Simulation summary

- TaSi2 (P6222), interstitial Ta, Ta-Si dumbbell on Si's site, oriented about ⟨1-22⟩: RPBE + dilute-defect thermodynamics with r2SCAN vibrations (remark: not checked against measurements) log10 of the equilibrium concentration per lattice site at 400 °C (stoichiometric crystal) -46.3, log10 of the equilibrium concentration per lattice site at 400 °C (0.2 at.% excess Si) -56.9, log10 of the equilibrium concentration per lattice site at 400 °C (0.2 at.% excess Ta) -33.8
- Pd2Al3 (P-3m1), Pd on Al's site, site of multiplicity 2 and symmetry 3m.: r2SCAN + dilute-defect thermodynamics with r2SCAN vibrations (remark: not checked against measurements) log10 of the equilibrium concentration per lattice site at 400 °C (stoichiometric crystal) -16.7, log10 of the equilibrium concentration per lattice site at 400 °C (0.2 at.% excess Al) -18.4, log10 of the equilibrium concentration per lattice site at 400 °C (0.2 at.% excess Pd) -14.3
- AuAl (No. 11), Al_Au–Au_i defect pair, most stable of the geometries considered, cell choice having 92° between the a and c axes: RPBE + dilute-defect thermodynamics with r2SCAN vibrations (remark: not checked against measurements) log10 of the equilibrium concentration per lattice site at 400 °C (stoichiometric crystal) -11.6, log10 of the equilibrium concentration per lattice site at 400 °C (0.2 at.% excess Al) -10.3, log10 of the equilibrium concentration per lattice site at 400 °C (0.2 at.% excess Au) -13.6
- Ru2Si (No. 62), point defect V_{Ru}, crystallographic site, multiplicity 4, oriented site-symmetry symbol .m., lowest-energy form of this kind found: r2SCAN + dilute-defect thermodynamics with r2SCAN vibrations (remark: this method missed its lab check on diffusion in compounds) log10 of the equilibrium concentration per lattice site at 400 °C (stoichiometric crystal) -10.6, log10 of the equilibrium concentration per lattice site at 400 °C (0.2 at.% excess Ru) -12.2, log10 of the equilibrium concentration per lattice site at 400 °C (0.2 at.% excess Si) -9.0
- VSi2 (vanadium disilicide) (No. 180), vanadium-on-Si antisite: PBEsol + dilute-defect thermodynamics with r2SCAN vibrations (remark: not checked against measurements) log10 of the equilibrium concentration per lattice site at 400 °C (stoichiometric crystal) -14.9, log10 of the equilibrium concentration per lattice site at 400 °C (0.2 at.% excess Si) -33.1, log10 of the equilibrium concentration per lattice site at 400 °C (0.2 at.% excess V) -2.7
- Al3Lu (No. 221), point defect Lu_{i}, non-split, open-site interstitial, lowest E_f of those found: PBEsol + dilute-defect thermodynamics with r2SCAN vibrations (remark: not checked against measurements) log10 of the equilibrium concentration per lattice site at 400 °C (stoichiometric crystal) -24.9, log10 of the equilibrium concentration per lattice site at 400 °C (0.2 at.% excess Al) -31.4, log10 of the equilibrium concentration per lattice site at 400 °C (0.2 at.% excess Lu) -17.0
- Al3Ni (No. 62), point defect V_{Al}, multiplicity 8, site-symmetry group 1: r2SCAN + dilute-defect thermodynamics with r2SCAN vibrations (remark: this method missed its lab check on diffusion in compounds) log10 of the equilibrium concentration per lattice site at 400 °C (stoichiometric crystal) -11.3, log10 of the equilibrium concentration per lattice site at 400 °C (0.2 at.% excess Al) -13.0, log10 of the equilibrium concentration per lattice site at 400 °C (0.2 at.% excess Ni) -10.0
- PdSi (palladium monosilicide) (No. 62), point defect Si_{Pd}: r2SCAN + dilute-defect thermodynamics with r2SCAN vibrations (remark: not checked against measurements) log10 of the equilibrium concentration per lattice site at 400 °C (stoichiometric crystal) -9.5, log10 of the equilibrium concentration per lattice site at 400 °C (0.2 at.% excess Pd) -17.6, log10 of the equilibrium concentration per lattice site at 400 °C (0.2 at.% excess Si) -2.8
- Zr3Al (No. 221), point defect Zr_{Al}: PBEsol + dilute-defect thermodynamics with r2SCAN vibrations (remark: not checked against measurements) log10 of the equilibrium concentration per lattice site at 400 °C (stoichiometric crystal) -5.8, log10 of the equilibrium concentration per lattice site at 400 °C (0.2 at.% excess Al) -9.0, log10 of the equilibrium concentration per lattice site at 400 °C (0.2 at.% excess Zr) -2.7
- Al3Sc (scandium trialuminide) (No. 221), point defect Sc_{Al}: r2SCAN + dilute-defect thermodynamics with r2SCAN vibrations (remark: not checked against measurements) log10 of the equilibrium concentration per lattice site at 400 °C (stoichiometric crystal) -11.8, log10 of the equilibrium concentration per lattice site at 400 °C (0.2 at.% excess Al) -21.4, log10 of the equilibrium concentration per lattice site at 400 °C (0.2 at.% excess Sc) -2.7